amorphous InGaZnO4 (cooled at 270 K/ps), O atom (bonded to 2 In and 1 Ga; 3.28 Å from the defect) at an O vacancy (charge +2; the missing O was bonded to 1 In, 1 Ga and 1 Zn; nearest metals In at 1.9 Å, Zn at 2.0 Å, Ga at 2.5 Å, Ga at 3.1 Å and Ga at 3.3 Å)
functional: r2SCAN meta-GGA
remark: not checked against measurements; a learned potential made the glass; without the cell's charged background, about 0.2 eV higher per unit of positive charge; with the core hole its sign may differ
initial-state oxygen 1s core-electron binding energy minus its mean value in the film without defects: -0.52 eV
ΔE<sub>B</sub>(O 1s, initial state) with respect to the same site in the defect-free cell: -0.21 eV